Calculated properties

crystal & space group & case & method & remark & surface energy [J/m²] \\
\hline
CaP & P-62m & (10-11) surface & DFT (r2SCAN) & may be polar & 1.0 \\
hexagonal Sc$_{6}$NiTe$_{2}$(11-20) slab & P-62m & - & r2SCAN+rVV10 & - & 1.2 \\
defect chalcopyrite HgGa2S4 & I-4 & (103) surface & DFT (r2SCAN) & - & 0.5 \\
tetragonal Mg$_{2}$SnGeP$_{4}$(110) slab & I-4 & - & r2SCAN+rVV10 & - & 0.9 \\
orthorhombic Al$_{2}$Se$_{2}$S(110) slab & Imm2 & - & DFT (r2SCAN) & - & 0.5 \\
Ta3W & Immm & (114) surface & DFT (r2SCAN) & - & 3.1 \\
LiSc4Ge4 & Pnma & (121) surface & DFT (r2SCAN) & - & 1.2 \\
α-WB(105) slab & I4$_{1}$/amd & - & DFT-PBEsol & - & 3.1 \\
trigonal HfZrN(0001) slab & P3m1 & - & DFT (r2SCAN) & - & 2.1 \\
Ba2TiOF6 & Cc & (001) surface & r2SCAN+U+rVV10 & - & 0.7 \\
cubic Cd$_{3}$ZnSe$_{4}$(110) slab & P-43m & - & DFT (r2SCAN) & - & 0.4 \\
rhombohedral CdIn$_{3}$Sb$_{3}$Te(11-20) slab & R3m & - & r2SCAN+rVV10 & - & 0.5 \\
rhombohedral Sc$_{2}$ZrCo$_{9}$(01-15) slab & R-3m & - & DFT (r2SCAN) & - & 2.2 \\
orthorhombic CaCu$_{6}$In$_{6}$(013) slab & Immm & - & DFT (r2SCAN) & - & 1.0 \\
trigonal Sc$_{3}$AgGa$_{2}$(10-10) slab & P-3m1 & - & DFT (r2SCAN) & - & 1.4 \\
Fe7Ni2 & P-3m1 & (0001) surface & DFT (r2SCAN) & - & 2.5 \\
rhombohedral Sr$_{4}$FeO$_{6}$(11-20) slab & R-3c & - & DFT (r2SCAN) & - & 0.8 \\
monoclinic Bi$_{3}$SbS$_{6}$(10-3) slab & P2$_{1}$/m & - & r2SCAN+rVV10 & - & 0.3 \\
tetragonal CuMg$_{2}$GaS$_{4}$(102) slab & I-42m & - & DFT (r2SCAN) & - & 0.6 \\
monoclinic Dy$_{2}$MgTiO$_{6}$(11-3) slab & P2$_{1}$/c & - & DFT-PBEsol & - & 1.4 \\
orthorhombic NaMg$_{4}$Ga(012) slab & Pmma & - & DFT (r2SCAN) & - & 0.6 \\
tetragonal In$_{2}$SnO$_{5}$(001) slab & I4$_{1}$/amd & - & DFT (r2SCAN) & perhaps lowered by a distortion & 1.0 \\
orthorhombic Ti$_{4}$N(201) slab & Cmmm & - & DFT (r2SCAN) & - & 2.1 \\
monoclinic Ag$_{2}$CdGeTe$_{2}$Se$_{2}$(11-1) slab & C2 & - & DFT (r2SCAN) & may be polar & 0.3 \\
Sn6Te5 & C2/m & (33-1) surface & r2SCAN+rVV10 & perhaps lowered by a distortion & 0.2 \\
tetragonal Th$_{2}$Tl$_{3}$(310) slab & P4/m & - & DFT (r2SCAN) & - & 0.9 \\
monoclinic RhSnS(100) slab & P2$_{1}$/c & - & DFT (r2SCAN) & - & 1.0 \\
orthorhombic Ti$_{3}$Mo$_{3}$B$_{4}$(011) slab & Amm2 & - & DFT (r2SCAN) & - & 3.3 \\
chalcopyrite CdGeAs$_{2}$(101) slab & I-42d & - & r2SCAN+rVV10 & - & 0.8 \\
Sc2AsSe & P63/mmc & (10-11) surface & DFT (r2SCAN) & - & 1.1 \\
tetragonal AgCu$_{2}$SbS$_{4}$(103) slab & I-4 & - & r2SCAN+rVV10 & - & 0.5 \\
Zr$_{2}$CS MAX phase(10-12) slab & - & - & DFT (r2SCAN) & - & 2.0 \\